Calculated properties

Q: What does r2SCAN+rVV10 give for a C_In center in ordered In0.75Al0.25As (space group P-43m) (alloy with ordered site occupancies)?
A: The Q_Bader(C), q = +1 is -0.82 e and the Q_Bader(C), q = 0 is -0.71 e.

Task: estimate the r2SCAN meta-GGA result for a C_N center in anosovite-type Ta3N5 (4c Wyckoff site, 4 Ta neighbors, mean distance 2.14 Å).
Answer: Q_Bader(C), q = +5 0.63 e and Q_Bader(C), q = -1 -1.77 e

Task: estimate the r2SCAN+rVV10 result for a C_Se center in wurtzite CdSe.
Answer: Q_Bader(C), q = +3 -0.68 e, Q_Bader(C), q = 0 -0.91 e, Q_Bader(C), q = -1 -1.07 e and Q_Bader(C), q = -2 -1.20 e

Task: estimate the r2SCAN meta-GGA result for a C_i center in sellaite (MgF2).
Answer: Q_Bader(C), q = +4 2.63 e, Q_Bader(C), q = +2 1.23 e, Q_Bader(C), q = 0 -0.16 e and Q_Bader(C), q = -1 -0.90 e

Q: What does DFT (PBEsol) give for interstitial C in a stack of amorphous SiO2 sandwiched between Mo(110) electrodes, with an excess of 1.8 O per nm² (at interface 1, within the outer electrode plane, coverage 8.9×10¹³ cm⁻²) (remark: one site in one model)?
A: The Bader charge of the C atom is -1.32 e.

Q: What does r2SCAN meta-GGA give for a C_i center in beta-MoSi2 (space group P6222) (remark: may be far off, from a poor partition)?
A: The Q_Bader(C), q = 0 is -2.29 e and the Q_Bader(C), q = -2 is -2.74 e.

Q: What does r2SCAN meta-GGA give for interstitial C in zinc-blende CdS (space group F-43m)?
A: The Q_Bader(C), q = +4 is -0.49 e, the Q_Bader(C), q = +3 is -0.43 e, the Q_Bader(C), q = +1 is -0.93 e and the Q_Bader(C), q = 0 is -0.76 e.

Task: estimate the r2SCAN meta-GGA result for a C_i center in tetragonal PbTiO3 (space group P4mm).
Answer: Q_Bader(C), q = +4 2.31 e, Q_Bader(C), q = +2 1.11 e, Q_Bader(C), q = 0 0.18 e, Q_Bader(C), q = -1 -0.23 e and Q_Bader(C), q = -2 -0.60 e

Task: estimate the HSE06 hybrid DFT result for C_N in a stack of (010)-oriented m-ZrO2 between (001)-oriented TiN electrodes with an O excess of 5.5 nm⁻² (in the interfacial atomic layer of the electrode at interface 1, 5 Ti nearest neighbours, areal density 9.2×10¹³ cm⁻²) (remark: one site in one model).
Answer: Bader charge of the C atom -1.76 e

Task: estimate the r2SCAN+rVV10 result for a C_Se center in rhombohedral InSe (Wyckoff 3a site, 3-fold coordinated by In, mean neighbour distance 2.65 Å).
Answer: Q_Bader(C), q = 0 -1.07 e and Q_Bader(C), q = -1 -1.14 e

Q: What does r2SCAN meta-GGA give for C on O's site in rhombohedral YOF (space group R-3m)?
A: The Q_Bader(C), q = +6 is 2.28 e, the Q_Bader(C), q = +4 is 1.06 e, the Q_Bader(C), q = +2 is -0.16 e, the Q_Bader(C), q = +1 is -0.73 e, the Q_Bader(C), q = 0 is -1.27 e and the Q_Bader(C), q = -1 is -1.71 e.

Task: estimate the r2SCAN meta-GGA result for C on Zr's site in ZrO2 (space group P42/nmc).
Answer: Q_Bader(C), q = +4 2.36 e, Q_Bader(C), q = +2 2.35 e, Q_Bader(C), q = 0 2.33 e and Q_Bader(C), q = -4 0.16 e

Q: What does r2SCAN+rVV10 give for a C_In center in InP?
A: The Q_Bader(C), q = +1 is -0.94 e, the Q_Bader(C), q = 0 is -1.51 e and the Q_Bader(C), q = -1 is -1.72 e.

Task: estimate the r2SCAN meta-GGA result for interstitial C in zinc-blende AlP (space group F-43m).
Answer: Q_Bader(C), q = +2 -2.03 e, Q_Bader(C), q = +1 -2.12 e, Q_Bader(C), q = 0 -2.13 e, Q_Bader(C), q = -1 -2.63 e and Q_Bader(C), q = -2 -2.57 e

Task: estimate the r2SCAN meta-GGA result for a C_i center in B-Nb2O5.
Answer: Q_Bader(C), q = +4 2.39 e and Q_Bader(C), q = 0 0.39 e

Task: estimate the r2SCAN meta-GGA result for a C_Si center in Si (remark: may be far off, from a poor partition).
Answer: Q_Bader(C), q = 0 -2.40 e